Simulation summary

monoclinic Y<sub>2</sub>SiGeO<sub>7</sub> in P2<sub>1</sub>/m was studied in DFT (LDA) (remark: doubtful: it includes the strain energy of another functional's geometry), where its formation energy per atom equals -3.21 eV/atom.
Within PET-OMat-S (machine-learned potential), Sr2MgAu in Amm2 is found to have a G<sub>VRH</sub> of 8.43 GPa, an aggregate Young's modulus Y (VRH) of 22.54 GPa, a polycrystalline Poisson's ratio ν (Hill average) of 0.337, an aggregate compressional wave velocity V<sub>P</sub> of 2.659 km s⁻¹, a S-wave velocity of the polycrystalline material of 1.318 km s⁻¹ and an elastic Debye temperature θ<sub>D</sub> of 136.0 K.
VCr3 in Immm was studied in DFT-HSE06, where its B<sub>0</sub> equals 275 GPa.
Within PET-OMat-S+D3(BJ) (machine-learned potential), trigonal beryllium mercury zinc telluride Be<sub>3</sub>HgZn<sub>2</sub>Te<sub>6</sub> in P3m1 is found to have a G<sub>VRH</sub> of 24.69 GPa, an aggregate Young's modulus Y (VRH) of 63.68 GPa, a c<sub>11</sub> of 79.81 GPa, a c<sub>12</sub> of 33.64 GPa, a c<sub>13</sub> of 28.46 GPa and a c<sub>33</sub> of 117.9 GPa.